Simulation summary

With MACE-MPA-0 (machine-learned potential), we obtain for Cr2Mo5 in C2/m a lowest optical phonon at the zone centre (negative if imaginary) of 124.0 cm⁻¹. With HSE06+D3, we obtain for C2H4P4 in Cc (at 3 GPa) a lowest optical phonon at the zone centre (negative if imaginary) of 45.76 cm⁻¹.